Simulation summary

Compound, Space group, Theory, Remark, Result
Sc4GaSnC2, P-6m2, r²SCAN, -, ⟨V_Bader⟩(Sc) 10.9 Å3; ⟨V_Bader⟩(Ga) 29.8 Å3; ⟨V_Bader⟩(Sn) 32.8 Å3; ⟨V_Bader⟩(C) 17.8 Å3
MgLa₃N₃, P4/mmm, r²SCAN, -, interband imaginary permittivity ε″ at 3 eV 3.9; interband imaginary permittivity ε″ at 5 eV 7.0
LaRh2Si2, P4/nmm, r²SCAN, -, La-5d N(EF) per eV per La atom 0.78; La-4f N(EF) per eV per La atom 0.091; Rh-4d N(EF) per eV per Rh atom 0.47; Si-3p N(EF) per eV per Si atom 0.44
IrRuSrB₂, I-4m2, r²SCAN, -, NN Ir–B separation 2.10 angstrom; NN Ru–B separation 2.10 angstrom; NN Sr–B separation 3.25 angstrom
TcAgTlBr₆, P312, r2SCAN+rVV10, -, me* in the ab plane 3.3 m_0; me*[001] 25 m_0
GaPt₆Mn, P4/mmm, r²SCAN, -, interband imaginary permittivity ε″ at 0.5 eV 41; interband imaginary permittivity ε″ at 0.75 eV 41; interband imaginary permittivity ε″ at 1 eV 33; interband imaginary permittivity ε″ at 1.25 eV 32; interband imaginary permittivity ε″ at 1.5 eV 26; interband imaginary permittivity ε″ at 2 eV 27
KDyMo2O8, Pbcn, r2SCAN shifted to the HSE06 gap, 4f levels left out, photon energy hν at the 1 per micron onset of direct absorption 5.24 eV; calculated excess of the optical onset over the energy gap 0.24 eV; photon energy hν at the 10 per micron onset of direct absorption 5.47 eV; 589 nm absorption coefficient due to k-conserving transitions 0.00 per μm; theoretical maximum power conversion efficiency of a 0.5 μm thick solar cell from direct absorption 0.0 %
Zn₆IrRhSr₂, R-3m, r²SCAN, -, λ_dip (reflectance) 540 nm; reflectance at the dip minimum 36 %
V₂TiSr₃O₉, C2, r2SCAN+U shifted to the HSE06 gap, -, "index of refraction at 15° to the a-axis for a wavelength of 589 nm 2.48; n (E ∥ b, λ = 589 nm) 2.55; principal refractive index at 589 nm (axis inclined 16° to c) 2.59"
UHIBr, R3m, r2SCAN+rVV10, -, E_above_hull 1 meV atom⁻¹; E_coh 4.02 eV/atom; density 7.09 g cm⁻³; ΔEf with SOC -1.165 eV/atom
Hf3Zr3CrBi2, P-62m, r²SCAN, -, calculated VBM–CBM gap 0.00 eV
CdLiRb₂Br₅, Cmc2₁, r2SCAN+rVV10, -, conduction-band density-of-states effective mass 0.44 m_0; effective density of states in the conduction band at 300 K 7.3e+18 cm^-3; energy separation to the next conduction band 0.44 eV; hole effective mass 3.5 m_0; density-of-states mass md* for holes 5.8 m_0; Nv at 300 K 3.5e+20 cm^-3
PuDy₃K₄S₈, R-3m, r2SCAN+rVV10, -, valence-band separation Ev1 − Ev2 within the VBM spin channel 0.06 eV; E_VBM − E_VBM(opposite spin) 1.45 eV
C₄H₁₀N₂O₁₀Zn, C2/c, r2SCAN+rVV10, -, bulk modulus 28 GPa
AgHgF3, R3c, r²SCAN, -, average electron effective mass 0.41 m_0
GaZn₂Pt₃, P-3m1, r²SCAN, -, reflectivity (450 nm) 38 %; reflectivity (550 nm) 49 %; reflectivity (633 nm) 61 %; reflectivity (650 nm) 63 %
GdLaO₂Te, I4mm, r²SCAN, -, ⟨V_Bader⟩(La) 19.9 Å3; ⟨V_Bader⟩(Gd) 16.5 Å3; ⟨V_Bader⟩(O) 13.4 Å3; ⟨V_Bader⟩(Te) 42.4 Å3
RbLuMnTe3, Cmcm, r2SCAN+rVV10, -, E_above_hull 0.0 meV atom⁻¹; E_coh 3.98 eV/atom; density 5.80 g cm⁻³; ΔEf with SOC -1.243 eV/atom
Sc10PdAg3, P63/mmc, r²SCAN, -, ⟨V_Bader⟩(Sc) 15.9 Å3; ⟨V_Bader⟩(Pd) 35.0 Å3; ⟨V_Bader⟩(Ag) 33.5 Å3
TlPdS₂O₈, P-1, HSE06, -, calculated smallest direct gap 2.39 eV
FrCl₄F, C2/m, r2SCAN+rVV10, -, conduction-band density-of-states effective mass 5.8 m_0; effective density of states in the conduction band at 300 K 3.5e+20 cm^-3; energy separation to the next conduction band 1.49 eV; hole effective mass 4.3 m_0; density-of-states mass md* for holes 8.5 m_0; Nv at 300 K 6.2e+20 cm^-3
PbZr₂C MAX phase, -, r²SCAN, -, interband imaginary permittivity ε″ at 3 eV 14; interband imaginary permittivity ε″ at 5 eV 9.9
MgTl₃Li₃Cl₈, R-3m, r2SCAN+rVV10, -, energy separation ΔE to the next valence band 0.39 eV
Tl2PaTe3O12, R-3m, r²SCAN, -, cell volume per atom 16.6 Å^3/atom
GaIr₂LaCa, Imm2, r²SCAN, -, heat of formation -0.75 eV/atom
NiLa₂GeO₆, P2₁/c, r2SCAN+U, -, Ni quadrupolar coupling constant CQ (absolute value) 0.487 MHz; highest Ni NQR frequency 0.281 MHz; main component Vzz of the EFG tensor at Ge -0.42 ×10²¹ V/m²; Ge-site field-gradient asymmetry parameter 0.50; Ge quadrupolar coupling constant CQ (absolute value) 1.97 MHz; highest Ge NQR frequency 0.322 MHz
GaNiLa₂Se₅, Cmc2₁, r²SCAN, -, La 5d electron count per atom (filled states) 1.8; La 4f electron count per atom (filled states) 0.2; La 4f-band center vs. VBM (occupied states) -1.87 eV; Ni 3d electron count per atom (filled states) 8.7; Ni 3d-band center vs. VBM (occupied states) -1.96 eV; Ga 4s electron count per atom (filled states) 1.1
MnCuLa₂Sr₂O₈, P4/mmm, HSE06, -, maximum absolute site-projected moment within Mn spheres 3.11 μB; maximum absolute site-projected moment within Cu spheres 0.86 μB; maximum absolute site-projected moment within O spheres 0.13 μB
CsYTiS4, P21/m, r2SCAN + SOC, -, SOC-induced valence-band spin splitting 0.00 meV; valence-band spin-splitting coefficient α 0.00 eV Å; CB spin splitting 0.00 meV; spin-splitting coefficient α for conduction electrons 0.00 eV Å
MnHf₃, Immm, r²SCAN, -, N(EF) 0.48 per eV per atom
MnFr₂Cl₄, I4/mmm, r2SCAN+U+rVV10, -, antiferromagnetic-to-paramagnetic transition temperature 38 K; magnetic transition temperature from mean-field theory (MFT) 93 K; Curie-Weiss temperature θCW -100 K; magnon bandwidth W 9.6 meV; speed of the fastest magnons 5.3 km/s
MoAg₆F₁₂, R-3, HSE06, -, maximum absolute site-projected moment within Mo spheres 0.55 μB; maximum absolute site-projected moment within Ag spheres 0.11 μB